crystal & symmetry & case & method & mean atomic volume [Å³ per atom] \\
\hline
Ni$_{2}$Cu$_{3}$Al$_{3}$ & P-6m2 & - & MACE-MPA-0 (machine-learned potential) & 13 \\
TiNbW2Co8 & P3m1, No. 156 & +2.25% biaxial strain in the (11-20) plane & PBEsol & 12 \\